First-principles data

Task: estimate the DD-PBE0 on HSE06 geometries result for the Mn-vacancy pair (Mn_Ga–Va_Ga) in hexagonal gallium nitride (charge +1, spin 2, about C1 symmetry, nucleus: Ga with 4 N at 1.93 to 1.95 Å, 5.17 Å from the atom with the most spin) (remark: a state with opposed spins is lower; the ground state is unsure; the isotropic part lacks core polarization).
Answer: A_iso(⁶⁹Ga) -23.5 MHz and b(⁶⁹Ga) (axial hf term, A∥ = a + 2b) -0.32 MHz

Q: What does DD-PBE0 on HSE06 geometries give for the C-Li pair (C_O–Li_Ga) in monoclinic gallium oxide (charge +1, spin 1/2, on the Ga site with 6 O at a mean 2.00 Å and the O site with 4 Ga at a mean 2.01 Å, about Cs symmetry, nucleus: Ga with 3 O at 1.83 to 1.84 Å and 1 C at 2.01 Å, 2.01 Å from the atom with the most spin) (remark: this charge is never the stable one; the isotropic part lacks core polarization)?
A: The A_iso(⁶⁹Ga) is 388 MHz and the b(⁶⁹Ga) (axial hf term, A∥ = a + 2b) is 18.5 MHz.